Q: What does HISS give for carbon substituting for oxygen near the interface of amorphous SiO2 on amorphous InGaZnO4, model 2 (3.4 Å into the a-InGaZnO4 from interface 2) (remark: one site in one model; one charge is only metastable; the glass itself may hold the carrier; includes a wider rearrangement of the stack; its depth differs with its charge; the same calculation in HSE06 missed its lab check)?
A: The +4/+3 trap level above the valence band edge of amorphous InGaZnO4 is 4.46 eV.